Calculated properties

ZrNb2C3 (P-3m1) by DFT-r2SCAN -> average volume per atom 11.8 A^3/atom
KNbTe$_{2}$ (potassium niobium telluride) (#194) by r2SCAN+rVV10 -> magnetic moment per atom 0.00 μB/atom
Li$_{5}$Cu(PO$_{4}$)$_{2}$ (#11), element: O, hole: whole by r2SCAN, with a whole hole -> O K-edge energy at the first inflection point (full core hole) 534.6 eV, full-core-hole first-peak position in O 1s XAS 536.8 eV, σ$_{abs}$ at the first O K-edge XAS peak (FCH) 1.887 Mb, energy of the strongest O K-edge peak (full core hole) 536.8 eV
Zn-Pb-Sn compound Zn$_{10}$PbSn (#141), (310) surface by DFT-r2SCAN -> γ$_{surf}$ 0.52 J/m2